1. LaB3O6 [C2/c]: r2SCAN lattice thermal conductivity κ_a at room temperature from r2SCAN BTE calculations 7.04 W/m-K, lattice thermal conductivity along the b axis at room temperature (BTE, r2SCAN) 3.45 W/m-K, lattice thermal conductivity along the c axis at room temperature (BTE, r2SCAN) 3.48 W/m-K, phonon mean free path at 50% cumulative lattice thermal conductivity at room temperature (BTE, r2SCAN) 14.8 nm, κ_L (avg., isotopically pure, 300 K, r2SCAN-BTE) 5.81 W/m-K, τ_4ph⁻¹/τ_tot⁻¹ for heat-carrying modes (r2SCAN-BTE, T = 300 K) 12.8 %